Computed values

formula; system; functional; remark; result
N-decorated O vacancy near the interface of amorphous Al₂O₃ on amorphous InGaZnO₄; 2.0 Å into the a-Al₂O₃ from interface 1; TASK; "one site in one model; a metastable level in HSE06; the glass itself may hold the carrier; includes a wider rearrangement of the stack; the same calculation in HSE06 missed its lab check"; "transition level above valence band of amorphous InGaZnO4 (+1/0) 0.42 eV; transition level above valence band of amorphous InGaZnO4 (0/-1) 0.39 eV"
model 2 of an O vacancy with added 2 H near the a-SiO₂/a-InGaZnO₄ interface; 5.7 Å into the a-SiO₂ from interface 2; hybrid DFT (HSE06); "one site in one model; a metastable level; this method missed its lab check"; transition level above valence band of amorphous InGaZnO4 (+2/0) 1.49 eV